Simulation summary

| formula | symmetry | system | method | remark | result |
|---|---|---|---|---|---|
| GaP | F4̄3m | Ga PKA, bonded to 4 P, 144-atom cell at 0 K, kicked about 3° off [111], 3° from pointing at a bonded neighbour, on a line that passes 0.1 Å from the P atom 2.4 Å ahead, one trajectory after a recoil of 14.3 eV | RPBE on r2SCAN geometries | not checked against measurements | excess potential energy ΔE_pot over the pristine lattice at the trajectory's highest-energy snapshot 11.14 eV |
| amorphous In-Ga-Zn oxide (In:Ga:Zn = 1:3:6) | - | Zn atom (neighbours O at 1.95, 1.98 and 2.12 Å; H at 1.57 Å; nearest metal Zn at 2.58 Å; 1.57 Å from the defect) at interstitial H (charge -1; as H on metal; nearest metals Zn at 1.6 Å, Zn at 1.8 Å, Zn at 2.6 Å, Ga at 2.9 Å and Ga at 3.4 Å) | r²SCAN | not checked against measurements; a learned potential made the glass; usually not the lowest form at this charge; includes a lasting rearrangement of the glass; without the cell's charged background, about 0.2 eV higher per unit of positive charge; with the core hole its sign may differ | initial-state ΔBE(Zn 1s) vs. the Zn mean in the defect-free film 0.70 eV; defect-induced initial-state shift in the Zn 1s binding energy of the same atom 0.00 eV |
| shorted thin-film capacitor of wurtzite-structured Ga₀.₆₇Sc₀.₃₃N(0001) with C-terminated TaC(111) as top and bottom electrodes | - | 8 cation planes thick, ordered alloy with zigzag chains of the rarer cation, rock-salt TaC strained to fit the film, abrupt single-domain model, planes counted from the interface that the polarization points away from | r2SCAN+rVV10 | not checked against measurements | DOS at the Fermi level in cation layer 7 0.0021 per eV per cation; DOS at the Fermi level in cation layer 8 0.017 per eV per cation |
| H interstitial in an amorphous In-W mixed oxide (In:W = 5:1 by moles of metal) | - | charge -1, as a hydroxyl whose O is bonded to In at 2.25 Å, In at 2.25 Å, In at 2.27 Å, with the next O 2.06 Å from H | r²SCAN | a learned potential made the glass; this method's wavenumbers just missed their lab check | calculated harmonic O-H stretch frequency 3538 1/cm; length of the O–H bond 0.979 Å; QTAIM charge of H 0.62 e |
| tetragonal rutile SnO₂ | - | Ni atom occupying a Sn lattice site (NiSn), in its lowest form at each charge | HSE | the spin is unsure; the supercell may bias an open shell's anisotropy; not checked against measurements | lowest principal elastic dipole moment at charge -1 and EF = Ev (positive sign: defect expands the lattice) -7.2 eV; P2 (principal elastic dipole components ordered P1 ≤ P2 ≤ P3, positive = expansive), q = -1, EF = E_VBM -5.8 eV; largest principal value of the elastic dipole tensor in charge state -1 with the Fermi level at the VBM (positive for lattice expansion) -5.0 eV |
| Si-I | - | Te-B pair (TeSi–BSi), charge 0, spin 1/2, about Cs symmetry, nucleus: B with 3 Si at 2.07 Å and 1 Te at 2.40 Å, part of the defect, 4.24 Å from the atom with the most spin | HSE | the cell is far too small for this state; sensitive to the k-mesh | e²qQ/h for ¹¹B 2.47 MHz; EFG asymmetry parameter η 0.00; spin-up minus spin-down electron count in the atom's Voronoi cell 0.046 electrons; Ns↑ − Ns↓ in the atom's PAW sphere 0.001 electrons; p contribution to the site's PAW-sphere spin magnetisation 0.019 electrons |
| C-doped m-Hf₀.₅Zr₀.₅O₂ (P21/c), 1.56% of anion sites substituted, with 1.56% compensating O vacancies | - | stress-free, one quasi-random Hf16Zr16CO62 cell | HSE | - | mean static relative permittivity at constant strain 18.1; minimum principal static dielectric constant (clamped, constant strain) 15.7; median principal value of the static relative permittivity tensor, constant strain 18.8; highest principal static k value at fixed strain 19.8 |
| hydrogenation of hfac* by NH₃* to hfacH* and NH₂* on Rh(100) | - | Hhfac: hexafluoroacetylacetone (enol), hfac: hexafluoroacetylacetonate | rev-vdW-DF2 | - | N-H bond length in the transition state (breaking bond) 1.70 Å; O-H bond length in the transition state (forming bond) 1.04 Å; absolute value of the transition-state imaginary frequency, frozen slab 249 1/cm; net atomic Bader charges summed over the adsorbate in the transition state -1.00 e; ΔE_ZPE‡ for the forward reaction -0.07 eV |
| amorphous Ga-Zn oxide (Ga:Zn = 2:1) | - | Ga atom (bonded to 5 O; 3.49 Å from the defect) at an O vacancy holding one H (charge -1; as H on metal; the missing O was bonded to 3 Ga; nearest metals Ga at 1.2 Å, Ga at 1.8 Å, Ga at 2.8 Å, Ga at 2.9 Å and Zn at 3.5 Å) | HSE06 on r2SCAN geometries | such values missed their lab check; a learned potential made the glass; metals trap two of the electrons | ⁷¹Ga C_Q 9.4 MHz |
| a-InGaO (In:Ga = 1:5) | - | O atom (neighbours Ga at 1.75 Å (which has 4 O), Ga at 1.76 Å (4 O); 1.56 Å from the defect) at an O vacancy (charge +2; the missing O was bonded to 2 Ga; nearest metals Ga at 2.7 Å, Ga at 2.7 Å, Ga at 2.9 Å, Ga at 2.9 Å and Ga at 3.4 Å), 1 eV broadening, energy scale calibrated to ZnO's measured peak | r2SCAN with half a core hole | such values missed their lab check; a learned potential made the glass; includes a lasting rearrangement of the glass | O K-edge absorption threshold (taken at a cross-section of 0.25 Mb) 531.81 eV; E_centroid (O K-edge XAS, 528–548 eV) 539.11 eV; E_peak (O K-edge XAS, peak 1 of 4) 534.1 eV; energy of the 2nd of 4 peaks in the O K-edge XANES 536.8 eV; O K-edge photoabsorption peak location (no. 3 of 4) 544.4 eV; O K-edge XAS peak position (4th of 4 peaks) 547.0 eV |
| clean 2×1-reconstructed Si₀.₅Ge₀.₅(001) surface | - | band of the Si-H stretch of SiH bonded to two Ge and Si (one mode per cell) at the reacting site after the step BH3(g) → BH2* + H* (at the two atoms of one dimer (bare Si and bare Si)), 2.5 nm² cell | rev-vdW-DF2 | not checked against measurements; the product may have lower forms | infrared intensity I⊥ (per cell, field perpendicular to the surface plane) 7.0 km/mol |
| Si dangling bond with three Si back-bonds in the near-interface region of Si(001) covered by HfO₂ | - | 0.6 Å into the Si from interface 1, the upper (001) face of Si against HfO2, total charge -1, reaction: Si-H + H in a bond of the channel → bare Si + H2 | HSE06 + transition-state theory with a kT/h prefactor | one path at one site in one model; the products have a lower arrangement; this method missed its lab check | zero-point-corrected log10 of the reverse reaction rate in s⁻¹ at 125 °C 4.9; zero-point-corrected log10 of the reverse reaction rate in s⁻¹ at 400 °C 8.4 |